K2Se4SrTh (P2/m), neutral O in an interstitial position (O_i), 32-atom supercell
functional: M05-2X
calculated maximum gap around the Fermi energy: 5.289 eV
calculated E_LUMO − E_HOMO: 5.289 eV

GaO2PS2 (P1), neutral Cu in an interstitial position (Cu_i), pure-element reservoirs, 36-atom supercell
functional: DFT-PBEsol
E_f: 2.00 eV

MnPdSi2Y, (100) film, ~8 Å thick, outermost Mn replaced by Re
functional: DFT-HSE06
remark: doubtful
workfunction: 4.43 eV

Ga9Ir2Y3 (C2/m), neutral O in an interstitial position (O_i), pure-element reservoirs, 28-atom supercell
functional: DFT-PBEsol
E_f: -2.22 eV